Formula  Case  Method  Remark  Result
wurtzite-structure Al0.67Sc0.33N with 12.5% cation-site occupancy by hafnium and 4.17% charge-compensating metal-site vacancies  σ = 0, single SQS configuration, Al24Sc16Hf6N48  r2SCAN+rVV10  this method missed its lab check  electronic dielectric constant in the basal plane 5.36; ε∞,∥ 5.74
gaseous Nb(SH)3  name: tris(sulfanyl)niobium  binary-encounter-Bethe (BEB) theory on Hartree-Fock orbitals with an ωB97M-V threshold  not checked against measurements; Hartree-Fock's electronic state may differ from DFT's  total electron-impact ionization cross section Q_ion(8 eV) 0.0147 Å²; total electron-impact ionization cross section Q_ion(10 eV) 0.261 Å²; total electron-impact ionization cross section Q_ion(12 eV) 1.26 Å²; total electron-impact ionization cross section Q_ion(15 eV) 3.87 Å²; total electron-impact ionization cross section Q_ion(20 eV) 8.11 Å²; total electron-impact ionization cross section Q_ion(30 eV) 13.0 Å²
amorphous Al2O3 with 7.2 OH per nm²  reaction APTES → C9H22NO3Si* + H* (by N-H scission; APTES = (3-aminopropyl)triethoxysilane), 1.11 nm² cell, gas at 10 Pa  transition-state theory on r2SCAN+rVV10  this method missed its lab check on sticking probabilities; crowded by its periodic images; one patch of a glass that a learned potential made; the slab has a lower form; with estimated vibrations  log10 of the first-order pre-exponential factor for reaction of the adsorbed species in s⁻¹ at 250 °C 11.9; common logarithm of the forward reaction rate coefficient (per second, from the adsorbed state) at 250 °C -2.6
Si(111) with a full layer of Cl, one on each top Si atom  etch step H(g) → H (on the site's own Si), with the surface's Si-Si (the named bond) parted (the first reaction of H• near the Si-Si back bond of (*Si)2SiCl2; once the site has reacted with 1 Cl2), surface unit cell of 1.15 nm²  HSE06-D3(BJ)//r2SCAN+rVV10  not checked against measurements; an adsorbed atom starts beneath the surface; includes the strain of a crowded layer  energy of adsorption before the reaction step (negative if bound) -0.02 eV
one Cr atom on free-standing monolayer 1T-HfS2 with two S vacancies, one in each face and as close as they can be  where it lands, in a periodic sheet of 46 atoms  r2SCAN+rVV10  -  HOMO level, with the atom-side vacuum level as zero -4.85 eV; LUMO level, with the atom-side vacuum level as zero -4.74 eV
hydrogenated a-SiC containing 42 atom % H (Si40C44H60 supercell)  one HF molecule  transition-state theory on rev-vdW-DF2 on r2SCAN+rVV10 geometries  not checked against measurements; the glass is a bond-switching model; uncertain by an order of magnitude or more; a real film may be far more permeable  log10 of the permeability coefficient in mol/(m·s·Pa) at infinite dilution and 200 °C, median over 5 simulation cells -24.0; log10 of the permeability coefficient in mol/(m·s·Pa) at infinite dilution and 400 °C, median over 5 simulation cells -21.2
lone V atom on a substrate-free pristine 1T-PtSe2 single layer  adatom at its adsorption site, supercell with 48 sheet atoms  HSE06+rVV10 on r2SCAN+rVV10 geometries  -  HOMO level, with the atom-side vacuum level as zero -5.16 eV; LUMO level, with the atom-side vacuum level as zero -4.13 eV
Al(C2H5)2Cl/γ-TiAl(110) (Al-terminated)  -  rev-vdW-DF2  some starts fell apart, so it may be short-lived  ΔE_ZPE,ads 0 eV; net charge of the adsorbed species by Bader analysis -1.09 e; adsorption-induced work function change at a coverage of one adsorbate per 1.37 nm² 0.06 eV; top harmonic vibrational frequency of the adsorbed species 2997 cm^-1
clean W(110)  reaction HfCl4 → HfCl3* + Cl* at a full inhibitor layer of 1,2-ethanedithiol (bound by ethanedithiol → C2H4* + 2 S* + H2; 2.0 per nm²), 1.48 nm² surface unit cell  optB88-vdW//r2SCAN+rVV10  not checked against measurements; an unconfirmed saddle; the inhibitors move aside, over an unknown barrier  ETS relative to the separated reactants -0.83 eV; ETS − EIS, with the adsorbed state as initial state (IS) 0.22 eV; change in transition-state energy due to the inhibitor (inhibited − uninhibited, most favorable site on each) 1.62 eV
interstitial O in a non-crystalline In-Ga-Zn mixed oxide (In:Ga:Zn = 1:2:1 by moles of metal)  site with a peroxo group for q = 0, binding Ga (1.87 Å) and Zn (2.22 Å) through one O, Zn (1.96 Å) and In (2.15 Å) through the other  r²SCAN  a learned potential made the glass; not checked against measurements, and a related check on crystals missed; a single hole may be bound too weakly; one site in one model  U_eff -0.54 eV
Al at the Σ13 (31-40) symmetric tilt grain boundary about [0001] in hcp Ru  on a Ru site at a distance of 2.2 Å from the grain boundary plane, 1 solute atom per 0.83 nm² of boundary  r²SCAN  this method missed its lab check  segregation energy relative to a substitutional site in bulk Ru (negative = favorable segregation) -0.30 eV
the gas-phase dissociative ionization e⁻ + SiH3(tBu) → SiH3 + tBu⁺ + 2 e⁻  -  CCSD(T)//ωB97X-D3(BJ)  not checked against measurements  minimum energy thermochemically required for the reaction at 0 K 10.18 eV
isolated neutral Ti–W atom pair  spin treatment: unrestricted, state: lowest found  scalar-relativistic r2SCAN  -  ⟨S**2⟩ at r = 0.3 Å 2.02; ⟨S**2⟩ at r = 0.35 Å 0.00; ⟨S**2⟩ at r = 0.4 Å 0.00; ⟨S**2⟩ at r = 0.45 Å 0.00; ⟨S**2⟩ at r = 0.5 Å 0.00; ⟨S**2⟩ at r = 0.6 Å 0.00
the reaction CH2NC* → CHNC* + H* on Co/Si-terminated CoSi(100)  -  harmonic transition-state theory on RPBE//rev-vdW-DF2  -  log10 of the forward rate constant in s⁻¹ at 200 °C 7.7; log10 of the forward rate constant in s⁻¹ at 300 °C 8.5; log10 of the forward rate constant in s⁻¹ at 400 °C 9.2; log10 of the backward rate constant in site⁻¹ s⁻¹ at 300 °C and unit coverages 11.6
dissociation of gaseous PH(NH2) into PH and NH2  -  B2GP-PLYP-D3(BJ)//ωB97X-D3(BJ)  not checked against measurements; a structure keeps a stray imaginary mode  bond dissociation energy (BDE) at 0 K 3.24 eV
an isolated pair of neutral O and Ca atoms  lowest electronic state found, spin-unrestricted  scalar-relativistic ωB97M-V  unlike r2SCAN's  net unpaired electron count at an internuclear distance of 0.125 Å 2; net unpaired electron count at an internuclear distance of 0.15 Å 2; net unpaired electron count at an internuclear distance of 0.2 Å 2; net unpaired electron count at an internuclear distance of 0.25 Å 2; net unpaired electron count at an internuclear distance of 0.3 Å 2; net unpaired electron count at an internuclear distance of 0.35 Å 2